Simulation summary

With RPBE at r²SCAN's lattice, we obtain for the Alᵢ defect in wurtzite aluminium nitride (charge state +3, Cs symmetry) a d_min(Al–N) at the defect of 1.835 Å.
With LAK on r²SCAN geometries, we obtain for an O atom (bonded to 1 Ga and 3 Zn; 3.86 Å from the defect) at interstitial H (charge -1; as a hydroxyl; nearest metals Zn at 2.3 Å, Zn at 2.3 Å, Zn at 2.4 Å, Zn at 2.4 Å and Zn at 2.5 Å) in amorphous gallium-zinc oxide (1:5 Ga:Zn) (remark: such values missed their lab check; a learned potential made the glass; it may ionize in a larger cell; metals trap two of the electrons, and in HSE06 such forms are almost never as stable as charge +1; includes a lasting rearrangement of the glass) a ¹⁷O C_Q of -2.74 MHz.
Calculations on Zr on Si's site next to interstitial O in α-quartz SiO2 (P3221) (net spin 1 μB at charge +1 and 0 μB at charge 0) with r²SCAN + one-dimensional multiphonon theory with HSE06 coupling (remark: it has rearranged away from the named sites; one vibration describes it poorly; from an extrapolated curve; such values missed their lab check badly, and real capture can be far faster) yield a hole capture cross section by direct multiphonon emission at room temperature for the defect in charge state 0 of 1.8e-17 cm².
With r²SCAN+rVV10, we obtain for the reaction Si-C + CH3OH → Si-OCH3 + H-C of one molecule with one Si-C bond in amorphous SiBCN with 8% H (modelled as Si28B24N54C8H10) (at one 1.81 Å bond picked as typical, with the attacked Si bonded to 2 N and 2 C, and the leaving C to 2 B and 2 Si at angles of 81°, 104° and 132° to the bond) (remark: the glass is a bond-switching model; other bonds change too; this glass's gap and easiest reactions may be those of defects; rough, as the saddle's unstable mode wasn't resolved; the attacked bond doesn't fully break) a zero-point energy (ZPE) contribution to the transition state energy, referenced to the isolated molecule and the empty glass of -0.03 eV.
With r²SCAN, we obtain for an As dangling bond (backed by two Ga and one As) near the interface of Al2O3 on As-terminated GaAs(001) (1.6 Å into the GaAs from interface 2, the lower As-terminated (001) face of GaAs against Al2O3, total charge +1, reaction: As-H + H in a bond of the channel → bare As + H2) (remark: one path at one site in one model; the bonds that change differ from those named; an end point may not be fully relaxed; the path dips below its end; not checked against measurements) a reaction energy, ΔE of 1.31 eV.
Calculations on the Ta(Ti) defect in rutile titanium(IV) oxide (P4₂/mnm) (N↑ − N↓ equivalent to 0 μB at q = +1 and 1 μB at q = 0) with DD-r²SCAN (remark: depends on the cell's size; such values missed their lab check) yield an optical ionization energy (vertical) for electron detrapping from charge 0 of 1.11 eV.
Calculations on the etch step (*Ge)GeHCl2 → *GeH + GeCl2(g) (GeCl2 leaving) on Ge(111), with one H on each top Ge atom (1.25 nm² cell) with transition-state theory on rev-vdW-DF2//r²SCAN+rVV10 (remark: r2SCAN+rVV10 missed its lab check on barriers) yield a log₁₀[k(25 °C)/s⁻¹] for the barrier-crossing step of -10.8, a log₁₀[k(250 °C)/s⁻¹] for the barrier-crossing step of -0.7 and a log₁₀[k(600 °C)/s⁻¹] for the barrier-crossing step of 4.8.
With rev-vdW-DF2//r²SCAN+rVV10, we obtain for the reaction GaCl3(g) → GaCl2* + Cl* (dissociative adsorption; GaCl2 goes to the P atom and Cl to the In atom) at two top atoms that face each other across a trough (bare In and bare P) on clean (110) surface of InP (cell cross-section 1.47 nm² parallel to the surface) (remark: not checked against measurements) an adsorption energy before reaction, E(adsorbed) − E(separated) of -2.25 eV and a reaction energy for the lowest-energy site found, from separated reactants to product of -0.87 eV.